| formula | space group | method | result |
|---|---|---|---|
| Ba2 Ce1 Cu2 S5 | C2/m, No. 12 | r²SCAN | d_NN(Cu–S) 2.31 Å; d_NN(Ce–S) 2.71 Å; d_NN(Ba–S) 3.09 Å |
| Mo6 W1 | I4/mmm, No. 139 | r²SCAN | W 5d projected DOS at the Fermi level (states/eV per W atom) 0.43; Mo 4d projected DOS at the Fermi level (states/eV per Mo atom) 0.50 |
| Cr1 V1 Zr1 | Imma, No. 74 | r²SCAN | formation enthalpy 0.07 eV atom⁻¹ |
| Zr6Co5Ru | Cmmm | r²SCAN | product of resistivity and electron mean free path along the least favourable axis 15.3 ×10⁻¹⁶ Ω m²; spin polarisation of the current 21 % |
| SrAgGa2Ge | Imm2 | r²SCAN | imaginary part of the interband dielectric function at 0.5 eV 34; imaginary part of the interband dielectric function at 0.75 eV 23; imaginary part of the interband dielectric function at 1 eV 23; imaginary part of the interband dielectric function at 1.25 eV 19; imaginary part of the interband dielectric function at 1.5 eV 22; imaginary part of the interband dielectric function at 2 eV 21 |
| C13H20Br2O5 | P1, No. 1 | r2SCAN+rVV10 | number of 4p electrons per bromine atom in filled states 5.1; band center ε_4p − E_VBM of occupied Br states -1.75 eV |
| N1 Pt1 V2 | P63/mmc, No. 194 | r²SCAN | Re ε_r at 633 nm wavelength 0.24; imaginary dielectric function ε_2(633 nm) 42 |
| Li2CeBiS4 | P2/m | r²SCAN | EFG V_zz (Bi) 2.00 ×10²¹ V/m²; Bi-site field-gradient asymmetry parameter 0.27; abs(C_Q) for Bi 20.4 MHz; highest Bi NQR frequency 3.37 MHz |
| Cu1 Ga1 Sc4 Zn2 | R-3m, No. 166 | r²SCAN | average QTAIM charge of Sc 1.46 e; average QTAIM charge of Cu -1.60 e; average QTAIM charge of Zn -1.31 e; average QTAIM charge of Ga -1.61 e |
| Mg3 Ni4 Sn2 | P-3m1, No. 164 | r²SCAN | density of states at the Fermi energy 0.42 per eV per atom |
| Pd1 Pt2 Sc4 | R-3m, No. 166 | r²SCAN | energy width ΔE of the hyperbolic window 0.00 eV; average interband dielectric loss factor ε″ over the 800–2500 nm band 33 |
| LaRhAl11 | C2/m | r²SCAN | nearest-neighbour spacing d(Al–Al) 2.59 Å; d_NN(Rh–Al) 2.59 Å; d_NN(La–Al) 3.30 Å |
| MgBeSn2As4 | I-4 | r2SCAN+rVV10 | electron density-of-states effective mass 0.32 m₀; effective density of states for electrons at T = 300 K 4.6e+18 per cm³; energy separation between the two lowest conduction bands 0.42 eV; hole mass 0.40 m₀; DOS effective mass m*_DOS (holes) 1.0 m₀; valence-band effective DOS at 300 K 2.6e+19 per cm³ |
| Cu2 F1 S1 | R-3m, No. 166 | r²SCAN | volume 16.4 Å³/atom |
| Ag1 Cu2 In1 | Fm-3m, No. 225 | r²SCAN | CIE 1976 lightness 79; CIE 1976 a* coordinate 40; b* 10; CIELAB chroma 41 |
| C15H12BrFN2O4 | P1, No. 1 | r2SCAN+rVV10 | VB1–VB2 splitting 0.16 eV |